Calculated properties

| compound | system | functional | remark | average bond length for the stretching mode [Å] | Cartesian force constant of the bonded pair projected onto the bond axis [eV/Å²] | H···Se hydrogen bond distance [Å] |
|---|---|---|---|---|---|---|
| α-cristobalite SiO2(101) with a single-silanol density of 4.9 nm⁻² | band of the O-H stretch of weakly hydrogen-bonded OH bonded to Si (one mode per cell) at the reacting site after the step O-HfCl3* + H2Se → O-HfCl2(SeH)* + HCl (earlier: HfCl4 binds at O-H and loses Cl as HCl), 1.6 nm² cell | r2SCAN+rVV10 | the product may have lower forms | 0.980 | 40.0 | 2.34 |